First-principles data

compound; symmetry; case; theory; frequency at which the normalised accumulated lattice thermal conductivity for 100 nm crystallites reaches 50% [cm^-1]; frequency at which the normalised accumulated lattice thermal conductivity for 100 nm crystallites reaches 90% [cm^-1]
La2Ag2O2TeSe; P4mm; at 300 kelvin; DFT-r2SCAN; 112; 366